crystal; space group; system; theory; volume [Å³ per atom]
orthorhombic RhCuAl6; Cmmm; -; DFT-PBEsol; 14.8
orthorhombic FeSbAs; Pmn2_1; -; hybrid DFT (HSE06); 17.1
AlP; P42/mnm; -; GFN1-xTB (tight binding); 22.5
hexagonal VSTe; P-6m2; -; rVV10; 21.6
trigonal Zn3S2Se; P3m1; +3% equibiaxial strain in (0001); PET-OMAD-S+D3(BJ) (machine-learned potential); 20.4
monoclinic CsKO2Cl; Cm; -; DFT (r2SCAN); 27.2
orthorhombic Ca2Cu2Sn; Cmmm; -; hybrid DFT (HSE06); 22.9
tetragonal MgZn4S3Te2; I-4m2; -; DFT (r2SCAN); 23.7